DFT results

| Compound | Symmetry | System | Functional | Remark | Result |
|---|---|---|---|---|---|
| AgCuIn2Sn2S8 | Imm2 | n-type carriers | HSE06 + spin-orbit coupling | - | Seebeck coefficient at 600 K and a carrier concentration of 1e+18 cm⁻³ -413 uV/K; Seebeck coefficient at 600 K and a carrier concentration of 1e+19 cm⁻³ -232 uV/K; Seebeck coefficient at 600 K and a carrier concentration of 1e+20 cm⁻³ -123 uV/K |
| ZrPdSn | F-43m | n-type carriers | r2SCAN + spin-orbit coupling | The undoped crystal's own electrons and holes change the coefficient by 10 μV/K or more up to 10¹⁸ per cm³ at 600 K and up to 10¹⁹ at 900 K, and the second set's often at heavier doping and lower temperature too. Those values hang on the gap, and on giving electrons and holes the same relaxation time. HSE06 gives these bands a gap of 0.63 eV | Seebeck coefficient at 600 K and a carrier concentration of 1e+18 cm⁻³ -352 uV/K; Seebeck coefficient at 600 K and a carrier concentration of 1e+19 cm⁻³ -432 uV/K; Seebeck coefficient at 600 K and a carrier concentration of 1e+20 cm⁻³ -247 uV/K; Seebeck coefficient at 600 K and a carrier concentration of 1e+21 cm⁻³ -88 uV/K |
| In2SeS2 | I4_1md | n-type carriers | r2SCAN + spin-orbit coupling | - | Seebeck coefficient at 600 K and a carrier concentration of 1e+18 cm⁻³ -423 uV/K; Seebeck coefficient at 600 K and a carrier concentration of 1e+19 cm⁻³ -231 uV/K; Seebeck coefficient at 600 K and a carrier concentration of 1e+20 cm⁻³ -82 uV/K |
| CuGaS2 | Pmn21 | electrons | r2SCAN + spin-orbit coupling | The undoped crystal's own electrons and holes change the coefficient by 10 μV/K or more up to 10¹⁸ per cm³ at 300 K, up to 10¹⁹ at 600 K and up to 10¹⁹ at 900 K, and the second set's often at heavier doping and lower temperature too. Those values hang on the gap, and on giving electrons and holes the same relaxation time. r2SCAN can close a real gap. HSE06 gives these bands a gap of 0.73 eV | Seebeck coefficient at 600 K and a carrier concentration of 1e+18 cm⁻³ -35 uV/K; Seebeck coefficient at 600 K and a carrier concentration of 1e+19 cm⁻³ -69 uV/K; Seebeck coefficient at 600 K and a carrier concentration of 1e+20 cm⁻³ -71 uV/K |
| chalcopyrite silver aluminium selenide | - | hole-type charge carriers | HSE06 + spin-orbit coupling | - | Seebeck coefficient at 600 K and a carrier concentration of 1e+18 cm⁻³ 702 uV/K; Seebeck coefficient at 600 K and a carrier concentration of 1e+19 cm⁻³ 504 uV/K; Seebeck coefficient at 600 K and a carrier concentration of 1e+20 cm⁻³ 314 uV/K; Seebeck coefficient at 600 K and a carrier concentration of 1e+21 cm⁻³ 152 uV/K |
| Y3WB7 | Cmcm | hole-type charge carriers | HSE06 + spin-orbit coupling | - | Seebeck coefficient at 600 K and a carrier concentration of 1e+18 cm⁻³ -15 uV/K; Seebeck coefficient at 600 K and a carrier concentration of 1e+19 cm⁻³ -14 uV/K; Seebeck coefficient at 600 K and a carrier concentration of 1e+20 cm⁻³ -6 uV/K; Seebeck coefficient at 600 K and a carrier concentration of 1e+21 cm⁻³ 49 uV/K |
| NZP-type SrZr4(PO4)6 | - | hole-type charge carriers | r2SCAN + spin-orbit coupling | The holes are so heavy that they may hop rather than move in bands, which the calculation assumes | Seebeck coefficient at 600 K and a carrier concentration of 1e+18 cm⁻³ 822 uV/K; Seebeck coefficient at 600 K and a carrier concentration of 1e+19 cm⁻³ 624 uV/K; Seebeck coefficient at 600 K and a carrier concentration of 1e+20 cm⁻³ 425 uV/K; Seebeck coefficient at 600 K and a carrier concentration of 1e+21 cm⁻³ 225 uV/K |
| Ag2CdSiTe4 | I-42m | hole-type charge carriers | HSE06 + spin-orbit coupling | - | Seebeck coefficient at 600 K and a carrier concentration of 1e+18 cm⁻³ 540 uV/K; Seebeck coefficient at 600 K and a carrier concentration of 1e+19 cm⁻³ 348 uV/K; Seebeck coefficient at 600 K and a carrier concentration of 1e+20 cm⁻³ 184 uV/K; Seebeck coefficient at 600 K and a carrier concentration of 1e+21 cm⁻³ 84 uV/K |